Calculated properties

According to rev-vdW-DF2, the band of the antisymmetric Si-C stretch of CH3 bonded to Si (mixed with the motion of the slab's own bonds; rock of CH3 bonded to Si; 2 modes per cell) at the reacting site before the step O-SiMe3* + SiCl4 → O-SiCl3* + SiMe3Cl (earlier: SiMe3(NMe2) binds at O-H and loses NMe2 as HNMe2) on (101) surface of α-cristobalite SiO₂ with 4.9 Q³ silanols/nm² (1.6 nm² supercell) (remark: not checked against measurements; less sure, as it couples to atoms that were held) has an out-of-plane IR intensity per cell of 0.1 km/mol.
At the HISS + one-dimensional multiphonon theory with HSE06 coupling level, an oxygen divacancy (V_O–V_O) in monoclinic hafnia in P2₁/c (at O sites with 3 Hf neighbors (average 2.08 Å) and 3 Hf neighbors (average 2.08 Å), spin moment 1 μB in the +3 charge state and 0 μB in the +2 charge state) (remark: the pair isn't bound at some charges; from an extrapolated curve; other routes probably dominate; such values missed their lab check badly, and real capture can be far faster) shows a σ_n (direct multiphonon, 300 K, q = +3) of 3.8e-20 cm².